Calculated properties

Within r2SCAN meta-GGA, Mg₉Sc₂O₉N₂ (I4/mmm) is found to have a net magnetization of 0.00 μB/atom.
KAg2P (P4/nmm) was studied in r²SCAN+rVV10, where its net magnetization equals 0.00 μB/atom.
Within r2SCAN meta-GGA, K₅H(CN₂)₂ (P4/ncc) is found to have a net magnetization of 0.00 μB/atom.
KVO3 (Amm2) was studied in r2SCAN meta-GGA, where its net magnetization equals 0.00 μB/atom.
BaIn₄P (Cmmm) was studied in r2SCAN meta-GGA, where its net magnetization equals 0.00 μB/atom.
Within r²SCAN+rVV10, Ba(IO₃)(NO₃) (Cm) is found to have a net magnetization of 0.00 μB/atom.
Within r2SCAN meta-GGA, Na₃NO₄ (Cm) is found to have a net magnetization of 0.00 μB/atom.
KH2Cl3 (P21) was studied in r²SCAN+rVV10, where its net magnetization equals 0.00 μB/atom.
Within optB86b-vdW, Li₂BiTa₃S₆ (C2/m) is found to have a net magnetization of 0.00 μB/atom.
Within r2SCAN meta-GGA, Hg₂SnCl₆ (P1̄) is found to have a net magnetization of 0.00 μB/atom.
Ga11P9Se2S (I212121) was studied in HSE06 hybrid DFT, where its net magnetization equals 0.00 μB/atom.
Within r²SCAN+rVV10, PoO(OH)F (P2₁2₁2₁) is found to have a net magnetization of 0.00 μB/atom.
Ca2MgCd (P4/mmm) was studied in r2SCAN meta-GGA, where its net magnetization equals 0.00 μB/atom.
Rb₂(N₃)I (P4/mbm) was studied in r²SCAN+rVV10, where its net magnetization equals 0.00 μB/atom.
Li₄TiSiO₆ (Cm) was studied in r2SCAN meta-GGA, where its net magnetization equals 0.00 μB/atom.
Within r2SCAN meta-GGA, SrSi₆N₈ (Imm2) is found to have a net magnetization of 0.00 μB/atom.